DFT results

Nb₂FeNaO₆ (P4₂/nmc, No. 137), wavelength: 633, thickness: 10
functional: r2SCAN
color coordinate a*: -4
b*: -11
CIE 1976 a,b chroma: 12
solar absorptance αs (flat surface): 72 %
daylight transmittance at a film thickness of 10 nm: 90 %
mean absorption cross section per unit volume of a small sphere in water at wavelengths from 400 to 700 nm: 4.7 μm² per μm³

NiCu₅Cs₂Se₆ (P4̄m2, No. 115), wavelength: 555, thickness: 200
functional: r2SCAN
color coordinate a*: 28
b*: 5
CIE 1976 a,b chroma: 29
solar absorptance αs (flat surface): 62 %
daylight transmittance at a film thickness of 200 nm: 6 %
width of the hyperbolic energy window: 0.00 eV

GaS₂ (R3m, No. 160), wavelength: 633, thickness: 10
functional: r2SCAN
color coordinate a*: 10
b*: 7
CIE 1976 a,b chroma: 12
solar absorptance αs (flat surface): 73 %
daylight transmittance at a film thickness of 10 nm: 87 %
width of the hyperbolic energy window: 0.64 eV

Nb3VO8 (P-4m2), wavelength: 633, thickness: 10
functional: r2SCAN
color coordinate a*: 30
b*: 26
CIE 1976 a,b chroma: 40
solar absorptance αs (flat surface): 66 %
daylight transmittance at a film thickness of 10 nm: 82 %
width of the hyperbolic energy window: 0.13 eV

BiNa₄Cs₅ (P4/m, No. 83), wavelength: 555, thickness: 200
functional: r2SCAN+rVV10
color coordinate a*: -7
b*: -4
CIE 1976 a,b chroma: 8
solar absorptance αs (flat surface): 62 %
daylight transmittance at a film thickness of 200 nm: 0.00 %
width of the hyperbolic energy window: 0.00 eV

Cu₄Se₃S (P6₃/mmc, No. 194), wavelength: 1064, thickness: 10
functional: r2SCAN+rVV10
color coordinate a*: -12
b*: 10
CIE 1976 a,b chroma: 16
solar absorptance αs (flat surface): 60 %
daylight transmittance at a film thickness of 10 nm: 46 %
width of the hyperbolic energy window: 0.43 eV

GaHgCuAgS₄ (I4̄, No. 82), wavelength: 1064, thickness: 10
functional: r2SCAN
color coordinate a*: -5
b*: -8
CIE 1976 a,b chroma: 10
solar absorptance αs (flat surface): 72 %
daylight transmittance at a film thickness of 10 nm: 83 %
width of the hyperbolic energy window: 0.00 eV

K₃Ge (P1, No. 1), wavelength: 555, thickness: 200
functional: r2SCAN
color coordinate a*: 1
b*: 2
CIE 1976 a,b chroma: 3
solar absorptance αs (flat surface): 61 %
daylight transmittance at a film thickness of 200 nm: 1 %
width of the hyperbolic energy window: 0.00 eV

Ba₃NaO₂ (Pmmn, No. 59), wavelength: 633, thickness: 10
functional: r2SCAN
color coordinate a*: -2
b*: 34
CIE 1976 a,b chroma: 34
solar absorptance αs (flat surface): 59 %
daylight transmittance at a film thickness of 10 nm: 77 %
width of the hyperbolic energy window: 0.01 eV

TbNd₂Na₂Te₂Se₃ (R3m, No. 160), wavelength: 633, thickness: 10
functional: r2SCAN
color coordinate a*: 24
b*: -4
CIE 1976 a,b chroma: 24
solar absorptance αs (flat surface): 73 %
daylight transmittance at a film thickness of 10 nm: 76 %
width of the hyperbolic energy window: 0.57 eV

Ti₄Li₃O₈ (P4̄m2, No. 115), wavelength: 555, thickness: 200
functional: PBEsol
color coordinate a*: 26
b*: -2
CIE 1976 a,b chroma: 26
solar absorptance αs (flat surface): 55 %
daylight transmittance at a film thickness of 200 nm: 10 %
width of the hyperbolic energy window: 0.64 eV

AgSe (F4̄3m, No. 216), wavelength: 633, thickness: 10
functional: r2SCAN
color coordinate a*: -8
b*: 42
CIE 1976 a,b chroma: 43
solar absorptance αs (flat surface): 28 %
daylight transmittance at a film thickness of 10 nm: 86 %
width of the hyperbolic energy window: 0.00 eV

Au₆Cs₂Br (P3̄, No. 147), wavelength: 633, thickness: 10
functional: r2SCAN
color coordinate a*: 1
b*: 8
CIE 1976 a,b chroma: 8
solar absorptance αs (flat surface): 44 %
daylight transmittance at a film thickness of 10 nm: 71 %
width of the hyperbolic energy window: 1.68 eV

YSiS (P3m1, No. 156), wavelength: 633, thickness: 10
functional: PBEsol
color coordinate a*: 2
b*: -21
CIE 1976 a,b chroma: 22
solar absorptance αs (flat surface): 47 %
daylight transmittance at a film thickness of 10 nm: 73 %
width of the hyperbolic energy window: 0.00 eV

AuCs₉O (Cmmm, No. 65), wavelength: 633, thickness: 10
functional: r2SCAN
color coordinate a*: 18
b*: 39
CIE 1976 a,b chroma: 43
solar absorptance αs (flat surface): 59 %
daylight transmittance at a film thickness of 10 nm: 91 %
width of the hyperbolic energy window: 0.00 eV

LiPo₄Te₃ (P3₁21, No. 152), wavelength: 633, thickness: 10
functional: r2SCAN
color coordinate a*: 0.00
b*: 1
CIE 1976 a,b chroma: 1
solar absorptance αs (flat surface): 7 %
daylight transmittance at a film thickness of 10 nm: 39 %
width of the hyperbolic energy window: 0.00 eV